Relaxed structures from a DFT study of the etch step (*N)SiF3 + HF(g) + H2O(g) → *NH + H2O(g) + SiF4(g) (HF breaking the last Si-N back bond, with H2O as the proton's relay; once the site has reacted with 2 HF) on β-Si3N4(0001) with 6.0 F and 6.0 NH per nm²

They can include metastable forms, forms that only their symmetry keeps from distorting, and reference structures, such as a clean host or a free molecule. Many lattices were held, and may come from another functional. Learned potentials proposed many of the starting structures, and made any amorphous part.

A slab (12 F, 32 H, 60 N, 1 O and 45 Si atoms), relaxed in r2SCAN+rVV10 with the first 60 atoms held:
150
Lattice="13.1581 0 0 -6.5791 11.3953 0 0 0 25" pbc="T T F"
H 10.91 0.98 6
H 6.86 1.36 6
H 1.97 1.46 6
H 4.33 4.77 6
H 0.28 5.16 6
H 8.55 5.26 6
H -2.25 8.57 6
H 6.86 8.96 6
H 1.97 9.06 6
H 4.55 1.87 6.36
H -0.66 2.73 6.36
H 9.27 3 6.36
H -2.03 5.66 6.36
H 5.92 6.52 6.36
H 2.69 6.8 6.36
H 4.55 9.46 6.36
H -0.66 10.32 6.36
H -3.89 10.6 6.36
N 8.77 0 7.2
Si 10.49 0.21 7.2
Si 7.73 1.38 7.2
Si 1.52 2.21 7.2
N -0.2 2.39 7.2
N 4.61 2.43 7.2
N 8.75 2.78 7.2
N 2.19 3.8 7.2
Si 3.91 4.01 7.2
Si 1.15 5.18 7.2
Si 8.1 6.01 7.2
N -1.97 6.22 7.2
N 6.38 6.19 7.2
N 2.17 6.58 7.2
N 8.768 7.6 7.2
Si -2.67 7.81 7.2
Si 7.73 8.98 7.2
Si 1.52 9.8 7.2
N -0.2 9.99 7.2
N 4.61 10.02 7.2
N -4.41 10.38 7.2
N 4.39 0 8.65
N 10.98 1.02 8.65
N 1.97 1.37 8.65
N 6.78 1.41 8.65
Si 5.06 1.59 8.65
Si -1.15 2.42 8.65
Si 9.25 3.59 8.65
N -2.19 3.8 8.65
N 4.41 4.82 8.65
N 0.2 5.2 8.65
N 8.55 5.17 8.65
Si -1.52 5.39 8.65
Si 5.43 6.22 8.65
Si 2.67 7.38 8.65
N 4.39 7.6 8.65
N -2.17 8.62 8.65
N 1.97 8.97 8.65
N 6.78 9 8.65
Si 5.06 9.19 8.65
Si -1.15 10.02 8.65
Si -3.91 11.18 8.65
N 8.77 0.006 10.1
Si 10.485 0.203 10.09
Si 7.738 1.391 10.092
Si 1.501 2.207 10.096
N -0.224 2.394 10.103
N 4.634 2.422 10.105
N 8.757 2.799 10.107
N 2.198 3.795 10.15
Si 3.912 3.998 10.099
Si 1.161 5.179 10.104
Si 8.09 6.005 10.094
N -1.938 6.218 10.111
N 6.361 6.179 10.104
N 2.175 6.591 10.104
N -4.382 7.589 10.105
Si -2.664 7.798 10.094
Si 7.743 8.976 10.09
Si 1.512 9.814 10.089
N -0.215 9.983 10.104
N 4.624 10.018 10.102
N -4.387 10.369 10.098
N 10.947 1.027 11.533
N 2.015 1.337 11.453
N 6.792 1.377 11.537
N 8.573 5.196 11.539
N -2.207 8.628 11.536
N 2.006 9.007 11.528
N 6.8 8.979 11.536
Si 5.073 1.578 11.563
Si -1.166 2.412 11.569
Si 9.25 3.605 11.572
N 4.361 4.835 11.554
N 0.239 5.143 11.563
Si -1.484 5.387 11.579
Si 5.419 6.221 11.567
Si 2.665 7.413 11.563
Si 5.083 9.193 11.566
Si -1.149 9.994 11.574
Si -3.897 11.175 11.564
N -2.187 3.807 11.673
N 4.388 7.606 11.662
N -2.176 11.381 11.684
H 2.109 1.93 12.27
N 4.594 2.489 12.936
N 8.695 2.743 12.945
N 6.453 6.201 12.928
N -1.972 6.301 12.941
N 2.106 6.572 12.932
N -0.132 9.929 12.949
N 4.619 10.102 12.94
Si 10.456 0.227 12.976
Si 7.73 1.353 12.976
N -0.207 2.365 12.992
Si 3.956 4.052 13.019
Si 1.153 5.184 13.028
Si 8.135 6.029 12.976
Si -2.686 7.831 12.981
Si 7.734 8.955 12.982
Si 1.553 9.809 12.981
N -4.465 10.348 12.956
N 8.766 0 13.125
N -4.377 7.607 13.136
H 0.214 1.455 13.156
N 2.276 3.926 13.483
H 4.693 1.969 13.802
H -0.767 2.592 13.807
H 9.132 3.029 13.814
H -1.895 5.801 13.818
H 6.008 6.528 13.778
H 2.537 6.827 13.818
H 4.636 9.575 13.806
H -0.602 10.149 13.819
H -3.98 10.599 13.81
F 0.108 5.199 14.226
F 10.907 1.029 14.282
F 6.769 1.342 14.255
F 4.615 4.836 14.255
F 8.613 5.203 14.256
F -2.225 8.673 14.257
F 6.772 8.93 14.257
F 2.07 9.005 14.254
F 2.086 1.392 14.496
Si 2.016 2.943 14.835
F 0.713 3.14 15.68
F 3.236 3.092 15.846
F 2.316 6.017 15.82
H 4.8 4.846 16.278
H 3.151 5.882 16.288
O 4.533 5.532 16.905
H 4.442 5.085 17.753

A slab (12 F, 32 H, 60 N, 1 O and 45 Si atoms), relaxed in r2SCAN+rVV10 with the first 60 atoms held:
150
Lattice="13.1581 0 0 -6.5791 11.3953 0 0 0 25" pbc="T T F"
H 10.91 0.98 6
H 6.86 1.36 6
H 1.97 1.46 6
H 4.33 4.77 6
H 0.28 5.16 6
H 8.55 5.26 6
H -2.25 8.57 6
H 6.86 8.96 6
H 1.97 9.06 6
H 4.55 1.87 6.36
H -0.66 2.73 6.36
H 9.27 3 6.36
H -2.03 5.66 6.36
H 5.92 6.52 6.36
H 2.69 6.8 6.36
H 4.55 9.46 6.36
H -0.66 10.32 6.36
H -3.89 10.6 6.36
N 8.77 0 7.2
Si 10.49 0.21 7.2
Si 7.73 1.38 7.2
Si 1.52 2.21 7.2
N -0.2 2.39 7.2
N 4.61 2.43 7.2
N 8.75 2.78 7.2
N 2.19 3.8 7.2
Si 3.91 4.01 7.2
Si 1.15 5.18 7.2
Si 8.1 6.01 7.2
N -1.97 6.22 7.2
N 6.38 6.19 7.2
N 2.17 6.58 7.2
N 8.768 7.6 7.2
Si -2.67 7.81 7.2
Si 7.73 8.98 7.2
Si 1.52 9.8 7.2
N -0.2 9.99 7.2
N 4.61 10.02 7.2
N -4.41 10.38 7.2
N 4.39 0 8.65
N 10.98 1.02 8.65
N 1.97 1.37 8.65
N 6.78 1.41 8.65
Si 5.06 1.59 8.65
Si -1.15 2.42 8.65
Si 9.25 3.59 8.65
N -2.19 3.8 8.65
N 4.41 4.82 8.65
N 0.2 5.2 8.65
N 8.55 5.17 8.65
Si -1.52 5.39 8.65
Si 5.43 6.22 8.65
Si 2.67 7.38 8.65
N 4.39 7.6 8.65
N -2.17 8.62 8.65
N 1.97 8.97 8.65
N 6.78 9 8.65
Si 5.06 9.19 8.65
Si -1.15 10.02 8.65
Si -3.91 11.18 8.65
N 8.775 0.013 10.102
Si 10.493 0.208 10.096
Si 7.738 1.395 10.092
Si 1.502 2.206 10.1
N -0.221 2.407 10.097
N 4.635 2.42 10.098
N 8.753 2.802 10.106
Si 3.922 3.996 10.115
Si 1.162 5.179 10.104
Si 8.088 6.004 10.094
N -1.936 6.219 10.109
N 6.357 6.181 10.105
N 2.173 6.591 10.101
N 8.775 7.586 10.106
Si -2.666 7.799 10.094
Si 7.739 8.971 10.09
Si 1.515 9.822 10.085
N -0.211 9.982 10.1
N 4.623 10.017 10.103
N -4.385 10.356 10.091
N 2.203 3.798 10.181
N 2.012 1.323 11.442
N 10.969 1.03 11.537
N 6.787 1.383 11.534
Si 5.067 1.552 11.543
N 8.565 5.198 11.54
N -2.198 8.617 11.537
N 2.005 9.019 11.524
N 6.796 8.973 11.537
Si -1.159 2.427 11.569
Si 9.241 3.607 11.573
N 4.394 4.816 11.59
N 0.234 5.146 11.566
Si -1.501 5.386 11.578
Si 5.422 6.232 11.571
Si 2.652 7.424 11.553
Si 5.078 9.195 11.57
Si -1.144 9.986 11.569
Si -3.901 11.163 11.556
N -2.198 3.81 11.663
N 4.376 7.604 11.665
N -2.179 11.362 11.659
H 2.095 1.852 12.302
N 4.516 2.419 12.907
N 8.685 2.75 12.945
N 6.456 6.234 12.927
N -1.977 6.296 12.944
N 2.061 6.599 12.921
N -0.129 9.941 12.945
N 4.607 10.099 12.944
Si 10.466 0.237 12.982
Si 7.719 1.359 12.982
N -0.166 2.498 12.961
Si 1.113 5.209 13.036
Si 8.136 6.04 12.976
Si -2.683 7.834 12.987
Si 7.733 8.962 12.986
Si 1.557 9.826 12.978
N -4.471 10.356 12.955
N 8.772 0.014 13.125
Si 4.073 4.013 13.068
N -4.373 7.615 13.136
H 0.347 1.654 13.194
H 4.37 1.838 13.726
H -0.694 2.744 13.792
H 9.123 3.032 13.815
N 2.411 4.151 13.83
H -1.974 5.767 13.809
H 6.019 6.582 13.773
H 2.543 6.866 13.782
H 4.603 9.567 13.808
H -0.599 10.187 13.809
H -4.1 10.719 13.827
F 6.75 1.343 14.244
F 2.212 1.634 14.212
F 2.063 9.011 14.25
F 10.934 1.059 14.263
F 4.839 4.686 14.298
F 0.107 5.203 14.267
F 8.615 5.213 14.253
F -2.208 8.664 14.262
F 6.771 8.932 14.259
H 2.658 4.936 14.475
Si 2.043 2.924 15.261
O 3.213 6.521 15.622
F 0.606 2.368 15.7
H 3.98 6.021 15.926
F 3.431 2.533 15.968
F 1.846 4.249 16.23
H 2.519 6.28 16.249

A slab (12 F, 32 H, 60 N, 1 O and 45 Si atoms), relaxed in r2SCAN+rVV10 with the first 60 atoms held:
150
Lattice="13.1581 0 0 -6.5791 11.3953 0 0 0 25" pbc="T T F"
H 10.91 0.98 6
H 6.86 1.36 6
H 1.97 1.46 6
H 4.33 4.77 6
H 0.28 5.16 6
H 8.55 5.26 6
H -2.25 8.57 6
H 6.86 8.96 6
H 1.97 9.06 6
H 4.55 1.87 6.36
H -0.66 2.73 6.36
H 9.27 3 6.36
H -2.03 5.66 6.36
H 5.92 6.52 6.36
H 2.69 6.8 6.36
H 4.55 9.46 6.36
H -0.66 10.32 6.36
H -3.89 10.6 6.36
N 8.77 0 7.2
Si 10.49 0.21 7.2
Si 7.73 1.38 7.2
Si 1.52 2.21 7.2
N -0.2 2.39 7.2
N 4.61 2.43 7.2
N 8.75 2.78 7.2
N 2.19 3.8 7.2
Si 3.91 4.01 7.2
Si 1.15 5.18 7.2
Si 8.1 6.01 7.2
N -1.97 6.22 7.2
N 6.38 6.19 7.2
N 2.17 6.58 7.2
N 8.768 7.6 7.2
Si -2.67 7.81 7.2
Si 7.73 8.98 7.2
Si 1.52 9.8 7.2
N -0.2 9.99 7.2
N 4.61 10.02 7.2
N -4.41 10.38 7.2
N 4.39 0 8.65
N 10.98 1.02 8.65
N 1.97 1.37 8.65
N 6.78 1.41 8.65
Si 5.06 1.59 8.65
Si -1.15 2.42 8.65
Si 9.25 3.59 8.65
N -2.19 3.8 8.65
N 4.41 4.82 8.65
N 0.2 5.2 8.65
N 8.55 5.17 8.65
Si -1.52 5.39 8.65
Si 5.43 6.22 8.65
Si 2.67 7.38 8.65
N 4.39 7.6 8.65
N -2.17 8.62 8.65
N 1.97 8.97 8.65
N 6.78 9 8.65
Si 5.06 9.19 8.65
Si -1.15 10.02 8.65
Si -3.91 11.18 8.65
N 8.775 0.012 10.103
Si 10.493 0.207 10.096
Si 7.738 1.394 10.092
Si 1.502 2.205 10.101
N -0.222 2.407 10.098
N 4.635 2.419 10.099
N 8.752 2.802 10.106
Si 3.922 3.996 10.114
Si 1.162 5.178 10.102
Si 8.088 6.005 10.094
N -1.938 6.219 10.108
N 6.358 6.183 10.105
N 2.172 6.59 10.099
N 8.775 7.587 10.104
Si -2.666 7.799 10.094
Si 7.739 8.971 10.091
Si 1.515 9.822 10.085
N -0.211 9.98 10.1
N 4.622 10.016 10.104
N -4.386 10.357 10.092
N 2.204 3.798 10.182
N 2.013 1.323 11.444
N 10.969 1.031 11.537
N 6.788 1.38 11.534
Si 5.067 1.55 11.543
N 8.564 5.2 11.542
N -2.197 8.615 11.538
N 2.004 9.017 11.526
N 6.796 8.971 11.538
Si -1.16 2.429 11.569
Si 9.238 3.608 11.573
N 4.398 4.816 11.586
N 0.228 5.144 11.561
Si -1.505 5.386 11.576
Si 5.424 6.233 11.573
Si 2.652 7.42 11.551
Si 5.079 9.192 11.57
Si -1.145 9.984 11.569
Si -3.901 11.162 11.557
N 10.956 3.811 11.661
N 4.375 7.603 11.662
N -2.179 11.361 11.659
H 2.1 1.853 12.303
N 4.519 2.418 12.907
N 8.684 2.75 12.946
N 6.452 6.229 12.934
N -1.974 6.296 12.945
N 2.059 6.59 12.913
N -0.129 9.938 12.946
N 4.61 10.098 12.944
Si 10.47 0.236 12.982
Si 7.721 1.358 12.982
N -0.17 2.51 12.961
Si 1.107 5.202 13.028
Si 8.13 6.038 12.98
Si -2.685 7.832 12.987
Si 7.733 8.96 12.988
Si 1.556 9.827 12.976
N -4.469 10.354 12.955
N 8.775 0.012 13.128
Si 4.089 4.016 13.065
N -4.374 7.613 13.136
H 0.358 1.679 13.202
H 4.403 1.847 13.739
H -0.694 2.765 13.793
H 9.113 3.04 13.818
N 2.422 4.155 13.813
H -1.986 5.762 13.807
H 5.998 6.517 13.795
H 2.568 6.823 13.771
H 4.647 9.578 13.814
H -0.599 10.188 13.809
H -4.092 10.71 13.827
F 6.751 1.337 14.244
F 2.154 1.653 14.23
F 10.94 1.054 14.264
F 4.828 4.69 14.303
F 0.117 5.191 14.271
F 8.616 5.209 14.253
F -2.209 8.666 14.26
F 6.773 8.942 14.262
F 2.056 9.017 14.262
H 2.667 4.947 14.435
Si 2.119 2.958 15.272
O 3.23 6.767 15.583
F 0.662 2.54 15.776
F 3.499 2.459 15.924
H 2.664 7.494 15.866
F 2.106 4.313 16.236
H 3.053 6.048 16.207

A slab (12 F, 32 H, 60 N, 1 O and 45 Si atoms), relaxed in r2SCAN+rVV10 with the first 60 atoms held:
150
Lattice="13.1581 0 0 -6.5791 11.3953 0 0 0 25" pbc="T T F"
H 10.91 0.98 6
H 6.86 1.36 6
H 1.97 1.46 6
H 4.33 4.77 6
H 0.28 5.16 6
H 8.55 5.26 6
H -2.25 8.57 6
H 6.86 8.96 6
H 1.97 9.06 6
H 4.55 1.87 6.36
H -0.66 2.73 6.36
H 9.27 3 6.36
H -2.03 5.66 6.36
H 5.92 6.52 6.36
H 2.69 6.8 6.36
H 4.55 9.46 6.36
H -0.66 10.32 6.36
H -3.89 10.6 6.36
N 8.77 0 7.2
Si 10.49 0.21 7.2
Si 7.73 1.38 7.2
Si 1.52 2.21 7.2
N -0.2 2.39 7.2
N 4.61 2.43 7.2
N 8.75 2.78 7.2
N 2.19 3.8 7.2
Si 3.91 4.01 7.2
Si 1.15 5.18 7.2
Si 8.1 6.01 7.2
N -1.97 6.22 7.2
N 6.38 6.19 7.2
N 2.17 6.58 7.2
N 8.768 7.6 7.2
Si -2.67 7.81 7.2
Si 7.73 8.98 7.2
Si 1.52 9.8 7.2
N -0.2 9.99 7.2
N 4.61 10.02 7.2
N -4.41 10.38 7.2
N 4.39 0 8.65
N 10.98 1.02 8.65
N 1.97 1.37 8.65
N 6.78 1.41 8.65
Si 5.06 1.59 8.65
Si -1.15 2.42 8.65
Si 9.25 3.59 8.65
N -2.19 3.8 8.65
N 4.41 4.82 8.65
N 0.2 5.2 8.65
N 8.55 5.17 8.65
Si -1.52 5.39 8.65
Si 5.43 6.22 8.65
Si 2.67 7.38 8.65
N 4.39 7.6 8.65
N -2.17 8.62 8.65
N 1.97 8.97 8.65
N 6.78 9 8.65
Si 5.06 9.19 8.65
Si -1.15 10.02 8.65
Si -3.91 11.18 8.65
N 8.771 0.01 10.102
Si 10.488 0.205 10.093
Si 7.739 1.396 10.092
Si 1.503 2.211 10.093
N -0.223 2.394 10.105
N 4.63 2.417 10.102
N 8.759 2.803 10.111
N 2.197 3.797 10.143
Si 3.916 4.001 10.106
Si 1.16 5.184 10.108
Si 8.087 6.003 10.097
N -1.953 6.214 10.108
N 6.361 6.181 10.105
N 2.176 6.594 10.103
N 8.771 7.588 10.109
Si -2.67 7.796 10.091
Si 7.739 8.972 10.091
Si 1.516 9.817 10.088
N -0.211 9.978 10.101
N 4.624 10.019 10.102
N -4.388 10.361 10.092
N 2.028 1.323 11.44
N 10.956 1.023 11.54
N 6.791 1.384 11.538
N 8.564 5.199 11.549
N -2.204 8.617 11.537
N 2.007 9.013 11.531
N 6.803 9.001 11.545
Si -3.886 11.16 11.55
Si 5.071 1.567 11.556
Si -1.159 2.41 11.576
Si 9.251 3.611 11.579
N 4.387 4.817 11.564
N 0.228 5.194 11.566
Si -1.491 5.394 11.578
Si 5.418 6.211 11.573
Si 2.673 7.418 11.56
N 4.394 7.604 11.643
Si 5.081 9.19 11.566
Si -1.144 9.982 11.566
N -2.183 3.807 11.684
N -2.17 11.365 11.671
H 2.324 1.929 12.193
N 4.523 2.438 12.92
N 6.437 6.211 12.947
N -1.981 6.296 12.949
N -0.133 9.93 12.944
N 4.605 10.088 12.945
Si 10.46 0.222 12.981
Si 7.727 1.36 12.979
N -0.164 2.357 12.978
N 8.694 2.748 12.951
Si 3.918 4.015 13.018
Si 1.155 5.239 13.025
Si 8.117 6.037 12.986
N 2.127 6.612 12.953
Si -2.692 7.825 12.98
Si 7.735 8.97 12.99
Si 1.551 9.819 12.979
N -4.449 10.364 12.971
N 8.767 0.008 13.128
H 0.265 1.45 13.134
N -4.383 7.615 13.142
N 2.243 3.965 13.35
H 1.746 3.081 13.42
H 4.585 1.925 13.792
H -0.661 2.62 13.822
H 9.129 3.035 13.821
H -1.957 5.769 13.814
H 5.979 6.58 13.776
H 2.713 6.823 13.768
H 4.61 9.535 13.797
H -0.603 10.17 13.809
H -3.83 10.481 13.767
F 6.758 1.344 14.25
F 10.921 1.026 14.283
F 4.565 4.742 14.291
F 0.146 5.231 14.268
F 8.614 5.214 14.263
F -2.232 8.68 14.253
F 2.033 9.044 14.29
F 6.781 8.958 14.269
O 4.06 7.28 15.133
H 4.087 6.422 15.572
H 3.524 7.85 15.695
F 3.307 2.413 15.759
F 0.804 2.904 15.914
F 2.512 4.787 16.401
Si 2.209 3.256 16.493
F 2.234 2.856 18.004

A slab (12 F, 32 H, 60 N, 1 O and 45 Si atoms), relaxed in r2SCAN+rVV10 with the first 60 atoms held:
150
Lattice="13.1581 0 0 -6.5791 11.3953 0 0 0 25" pbc="T T F"
H 10.91 0.98 6
H 6.86 1.36 6
H 1.97 1.46 6
H 4.33 4.77 6
H 0.28 5.16 6
H 8.55 5.26 6
H -2.25 8.57 6
H 6.86 8.96 6
H 1.97 9.06 6
H 4.55 1.87 6.36
H -0.66 2.73 6.36
H 9.27 3 6.36
H -2.03 5.66 6.36
H 5.92 6.52 6.36
H 2.69 6.8 6.36
H 4.55 9.46 6.36
H -0.66 10.32 6.36
H -3.89 10.6 6.36
N 8.77 0 7.2
Si 10.49 0.21 7.2
Si 7.73 1.38 7.2
Si 1.52 2.21 7.2
N -0.2 2.39 7.2
N 4.61 2.43 7.2
N 8.75 2.78 7.2
N 2.19 3.8 7.2
Si 3.91 4.01 7.2
Si 1.15 5.18 7.2
Si 8.1 6.01 7.2
N -1.97 6.22 7.2
N 6.38 6.19 7.2
N 2.17 6.58 7.2
N 8.768 7.6 7.2
Si -2.67 7.81 7.2
Si 7.73 8.98 7.2
Si 1.52 9.8 7.2
N -0.2 9.99 7.2
N 4.61 10.02 7.2
N -4.41 10.38 7.2
N 4.39 0 8.65
N 10.98 1.02 8.65
N 1.97 1.37 8.65
N 6.78 1.41 8.65
Si 5.06 1.59 8.65
Si -1.15 2.42 8.65
Si 9.25 3.59 8.65
N -2.19 3.8 8.65
N 4.41 4.82 8.65
N 0.2 5.2 8.65
N 8.55 5.17 8.65
Si -1.52 5.39 8.65
Si 5.43 6.22 8.65
Si 2.67 7.38 8.65
N 4.39 7.6 8.65
N -2.17 8.62 8.65
N 1.97 8.97 8.65
N 6.78 9 8.65
Si 5.06 9.19 8.65
Si -1.15 10.02 8.65
Si -3.91 11.18 8.65
N 8.771 0.006 10.101
Si 10.488 0.201 10.092
Si 7.74 1.392 10.092
Si 1.501 2.208 10.096
N -0.225 2.395 10.104
N 4.635 2.423 10.104
N 8.759 2.799 10.109
Si 3.913 4 10.102
Si 1.161 5.18 10.104
Si 8.088 6.003 10.096
N -1.938 6.216 10.112
N 6.36 6.176 10.104
N 2.171 6.592 10.099
N 8.775 7.588 10.106
Si -2.665 7.797 10.094
Si 7.743 8.975 10.092
Si 1.512 9.815 10.089
N -0.214 9.981 10.102
N 4.626 10.018 10.102
N -4.386 10.368 10.095
N 2.197 3.796 10.154
N 10.953 1.016 11.541
N 2.019 1.337 11.45
N 6.795 1.377 11.538
N 8.563 5.195 11.546
Si 2.674 7.419 11.548
N -2.202 8.621 11.536
N 1.998 9.006 11.53
N 6.803 8.988 11.541
Si 5.076 1.577 11.56
Si -1.168 2.406 11.57
Si 9.246 3.607 11.577
N 4.362 4.833 11.56
N 0.239 5.153 11.571
Si -1.488 5.386 11.581
Si 5.42 6.223 11.569
N 4.39 7.607 11.634
Si 5.085 9.192 11.568
Si -1.15 9.992 11.569
Si -3.89 11.175 11.557
N -2.187 3.804 11.678
N -2.172 11.381 11.672
H 2.142 1.934 12.26
N 4.585 2.481 12.935
N 8.695 2.74 12.949
N 6.437 6.213 12.938
N -1.974 6.296 12.945
N 2.133 6.576 12.924
N -0.138 9.934 12.946
Si 10.459 0.208 12.984
Si 7.732 1.348 12.978
N -0.197 2.352 12.991
Si 3.964 4.049 13.028
Si 1.162 5.205 13.025
Si 8.116 6.034 12.982
Si -2.691 7.827 12.981
Si 7.741 8.966 12.988
Si 1.545 9.807 12.983
N 4.605 10.077 12.951
N -4.445 10.351 12.95
H 0.228 1.436 13.121
N -4.38 7.607 13.137
N 2.187 11.389 13.133
N 2.271 3.938 13.491
H 4.723 1.978 13.804
H -0.777 2.529 13.805
H 9.128 3.029 13.819
H -1.962 5.77 13.81
H 5.978 6.586 13.769
H 2.645 6.821 13.766
H 4.571 9.508 13.795
H -0.61 10.164 13.813
H -3.955 10.598 13.802
F 10.909 1.023 14.284
F 6.763 1.334 14.252
F 4.606 4.8 14.284
F 8.611 5.206 14.256
F 0.156 5.263 14.261
F -2.224 8.666 14.259
F 2.026 8.998 14.269
F 6.811 8.98 14.276
F 2.154 1.398 14.526
Si 1.96 2.942 14.82
F 4.57 7.629 14.932
H 3.976 7.079 15.457
F 0.612 3.092 15.609
F 3.076 3.217 15.932
O 2.942 6.104 16.073
H 3.307 5.214 16.176
H 2.49 6.327 16.893

A slab (12 F, 32 H, 60 N, 1 O and 45 Si atoms), relaxed in r2SCAN+rVV10 with the first 60 atoms held:
150
Lattice="13.1581 0 0 -6.5791 11.3953 0 0 0 25" pbc="T T F"
H 10.91 0.98 6
H 6.86 1.36 6
H 1.97 1.46 6
H 4.33 4.77 6
H 0.28 5.16 6
H 8.55 5.26 6
H -2.25 8.57 6
H 6.86 8.96 6
H 1.97 9.06 6
H 4.55 1.87 6.36
H -0.66 2.73 6.36
H 9.27 3 6.36
H -2.03 5.66 6.36
H 5.92 6.52 6.36
H 2.69 6.8 6.36
H 4.55 9.46 6.36
H -0.66 10.32 6.36
H -3.89 10.6 6.36
N 8.77 0 7.2
Si 10.49 0.21 7.2
Si 7.73 1.38 7.2
Si 1.52 2.21 7.2
N -0.2 2.39 7.2
N 4.61 2.43 7.2
N 8.75 2.78 7.2
N 2.19 3.8 7.2
Si 3.91 4.01 7.2
Si 1.15 5.18 7.2
Si 8.1 6.01 7.2
N -1.97 6.22 7.2
N 6.38 6.19 7.2
N 2.17 6.58 7.2
N 8.768 7.6 7.2
Si -2.67 7.81 7.2
Si 7.73 8.98 7.2
Si 1.52 9.8 7.2
N -0.2 9.99 7.2
N 4.61 10.02 7.2
N -4.41 10.38 7.2
N 4.39 0 8.65
N 10.98 1.02 8.65
N 1.97 1.37 8.65
N 6.78 1.41 8.65
Si 5.06 1.59 8.65
Si -1.15 2.42 8.65
Si 9.25 3.59 8.65
N -2.19 3.8 8.65
N 4.41 4.82 8.65
N 0.2 5.2 8.65
N 8.55 5.17 8.65
Si -1.52 5.39 8.65
Si 5.43 6.22 8.65
Si 2.67 7.38 8.65
N 4.39 7.6 8.65
N -2.17 8.62 8.65
N 1.97 8.97 8.65
N 6.78 9 8.65
Si 5.06 9.19 8.65
Si -1.15 10.02 8.65
Si -3.91 11.18 8.65
N 8.771 0.006 10.101
Si 10.488 0.202 10.093
Si 7.74 1.392 10.092
Si 1.5 2.209 10.096
N -0.225 2.397 10.104
N 4.634 2.422 10.104
N 8.759 2.8 10.108
Si 3.913 3.998 10.102
Si 1.162 5.181 10.106
Si 8.089 6.004 10.094
N -1.937 6.216 10.114
N 6.362 6.176 10.097
N 2.172 6.592 10.101
N 8.776 7.588 10.11
Si -2.664 7.797 10.094
Si 7.743 8.977 10.091
Si 1.512 9.815 10.09
N -0.215 9.983 10.102
N 4.626 10.018 10.101
N -4.387 10.369 10.097
N 2.197 3.796 10.153
N 10.958 1.014 11.542
N 2.013 1.338 11.452
N 6.796 1.382 11.539
N 8.563 5.192 11.545
N -2.205 8.623 11.537
N 1.994 9.005 11.531
N 6.803 8.988 11.542
Si 5.076 1.579 11.562
Si -1.167 2.407 11.571
Si 9.251 3.605 11.575
N 4.369 4.83 11.558
N 0.248 5.16 11.578
Si -1.48 5.386 11.583
Si 5.414 6.225 11.553
Si 2.671 7.419 11.554
N 4.39 7.609 11.628
Si 5.082 9.194 11.567
Si -1.152 9.996 11.569
Si -3.894 11.178 11.559
N -2.185 3.805 11.673
N -2.176 11.383 11.671
H 2.119 1.931 12.267
N 4.591 2.481 12.937
N 8.701 2.743 12.95
N 6.44 6.23 12.915
N -1.976 6.294 12.946
N 2.152 6.574 12.936
N -0.143 9.943 12.944
Si 10.462 0.206 12.984
Si 7.735 1.35 12.978
N -0.203 2.377 12.992
Si 3.975 4.052 13.033
Si 1.178 5.202 13.035
Si 8.117 6.039 12.97
Si -2.685 7.828 12.982
Si 7.741 8.966 12.984
Si 1.54 9.81 12.985
N 4.606 10.074 12.953
N -4.45 10.35 12.954
N -4.377 7.608 13.143
N 2.189 11.391 13.127
H 0.225 1.47 13.157
N 2.292 3.944 13.508
H 5.985 6.66 13.715
H 4.722 1.977 13.808
H -0.766 2.596 13.807
H 9.189 2.983 13.806
H -1.9 5.793 13.824
H 2.698 6.813 13.764
H 4.541 9.493 13.789
H -0.613 10.166 13.814
H -3.967 10.607 13.807
F 10.91 1.027 14.28
F 6.771 1.343 14.254
F 4.646 4.806 14.275
F 8.55 5.225 14.282
F 0.159 5.262 14.26
F -2.22 8.663 14.262
F 6.81 8.943 14.281
F 2.011 9.006 14.269
F 2.081 1.379 14.475
Si 2.024 2.924 14.836
F 4.32 7.646 14.899
H 4.979 7.207 15.458
F 0.707 3.136 15.659
H 6.055 5.478 15.77
F 3.223 3.074 15.856
H 6.978 6.671 16.107
O 6.066 6.363 16.158
